Calculated properties

RPBE on rescaled rev-vdW-DF2 geometries run on Ta in place of one Ru atom 0.3 Å below the Ru(10-11) surface (remark: the same calculation in rev-vdW-DF2 missed its lab check on pure metals) finished: formation energy of substitutional Ta on the Ru site (referenced to the elemental solids) = -0.70 eV, seg. energy (ref. like site at depth 4.4 Å, negative favors this site) = 0.05 eV
r2SCAN+rVV10 on rescaled rev-vdW-DF2 geometries run on one zinc atom incorporated substitutionally on the silicon sublattice of TiSi2 (C54 phase) 0.5 Å below the Si/Ti-terminated (131) surface, axes a < b < c (remark: the same calculation in rev-vdW-DF2 missed its lab check on pure metals) finished: formation energy of substitutional Zn on the Si site (referenced to the elemental solids) = 0.48 eV, seg. energy (ref. like site at depth 4.6 Å, negative favors this site) = -0.61 eV
BEEF-vdW on rescaled rev-vdW-DF2 geometries run on Ga in place of one Si atom in the top plane of the Ni/Si-terminated NiSi(010) surface, axes b < a < c (remark: the same calculation in rev-vdW-DF2 missed its lab check on pure metals) finished: formation energy of substitutional Ga at the Si site relative to GaH3(g) − 3/2 H2(g) and Si(s) = -1.65 eV, seg. energy (ref. like site at depth 5.0 Å, negative favors this site) = -0.59 eV
BEEF-vdW on rescaled rev-vdW-DF2 geometries run on single Ni-for-Si substitution 0.7 Å under the mixed Si–Ti termination of TiSi(210), axes b < c < a (remark: the same calculation in rev-vdW-DF2 missed its lab check on pure metals) finished: substitutional defect formation energy E_f (μ_Ni from ferromagnetic bulk Ni, μ_Si from bulk Si) = 1.06 eV, seg. energy (ref. like site at depth 5.0 Å, negative favors this site) = 0.15 eV
rev-vdW-DF2 run on Mo(100) with one Mo atom 3.0 Å below the surface replaced by Hf (remark: this method missed its lab check on pure metals) finished: formation energy of substitutional Hf on the Mo site (referenced to the elemental solids) = -0.50 eV, seg. energy (ref. like site at depth 4.6 Å, negative favors this site) = -0.41 eV